Computed values

[r2SCAN+U+rVV10] NbMnBr4Cl2 [C2] (remark: the magnetic order is undecided): magnetic moment per atom = 0.5 μB per atom
[r2SCAN] RbSCN [Cm]: theoretical density = 2.42 g cm⁻³, decomposition energy (negative if stable) = 47 meV per atom, cohesive energy E_c = 4.53 eV per atom
[HSE06] CrSCl [I41md]: theoretical smallest valence-to-conduction band separation at the same k-point = 2.77 eV
[HSEsol] AuAgCs2Cl6 [P4/mmm]: magnetic moment per atom = 0.0 μB per atom
[r2SCAN] ZrSrO3 [Imma]: theoretical density = 5.41 g cm⁻³, decomposition energy (negative if stable) = -34 meV per atom, cohesive energy E_c = 6.79 eV per atom; vs observed: ZrSrO3 (Pnma): density 5.48 g/cm³
[r2SCAN] NpCoAc2O6 [P21/c] (remark: the magnetic order is undecided): magnetic moment per atom = 0.6 μB per atom
[HSE06] Na6Ba10W5O28 [I-4]: theoretical smallest valence-to-conduction band separation at the same k-point = 4.04 eV, theoretical density = 6.40 g cm⁻³, decomposition energy (negative if stable) = 39 meV per atom
[r2SCAN] Hg [P4132]: theoretical density = 11.76 g cm⁻³, decomposition energy (negative if stable) = 7 meV per atom, cohesive energy E_c = 0.46 eV per atom; vs observed: Hg (solid, R-3m): density 14.19 g/cm³ (solid, below melting point), cohesive energy 15 kcal/mol
[PBE] RhCrLa2O6 [I4/m]: magnetic moment per atom = 0.3 μB per atom
[r2SCANh] HgSi2O5 [P1]: heat of formation = -2.3 eV per atom
[r2SCAN] InTlNa [P63mc]: heat of formation = -0.2 eV per atom
[GW (G0W0 from r2SCAN)] Ruddlesden-Popper Sr2HfO4 [I4/mmm], start: r²SCAN: theoretical electronic band gap = 5.9 eV
[r2SCAN] Mn3GeTe2 [R-3m]: heat of formation = -0.3 eV per atom
[DD-r2SCANH with spin-orbit coupling] AgBaAs [P63/mmc]: theoretical electronic band gap = 0.8 eV
[r2SCAN+rVV10] Hf2SrBaO6 [P42/mcm]: cell volume per atom = 14 Å³ per atom
[r2SCAN+U] NiF3 [P312]: theoretical electronic band gap = 1.7 eV
[r2SCAN] Ru3VH3 [P3m1]: cell volume per atom = 8 Å³ per atom
[PBE] Li2CuW2O8 [P-1]: theoretical density = 6.50 g cm⁻³, decomposition energy (negative if stable) = 24 meV per atom, cohesive energy E_c = 5.69 eV per atom
[r2SCAN+U] MnReCl6 [C2]: heat of formation = -1.2 eV per atom
[r2SCAN] Ir2Os2TaZr [P4/mmm]: theoretical density = 18.24 g cm⁻³, decomposition energy (negative if stable) = 218 meV per atom, cohesive energy E_c = 7.73 eV per atom, electronic DOS g(E_F) = 0.77 per eV per atom
[r2SCAN+rVV10] NiNaF4 [P21/c] (remark: the magnetic order is undecided): largest local moment = 0.89 Bohr magnetons, saturation magnetisation μ_0M_s = 0.17 T, energy by which FM order is favored over the best competing order = 0.0 meV per magnetic atom
[r2SCAN] Bi2Rb3Br9 [R3]: cell volume per atom = 42 Å³ per atom
[r2SCAN] FeTiGe [P-62m]: largest local moment = 2.29 Bohr magnetons, saturation magnetisation μ_0M_s = 0.00 T, abs((N_↑ − N_↓)/(N_↑ + N_↓)) at E_F = 0.0 %, energy by which FM order is favored over the best competing order = -86 meV per magnetic atom
[HSEsol] Al4AsP3 [Pm]: theoretical electronic band gap = 2.4 eV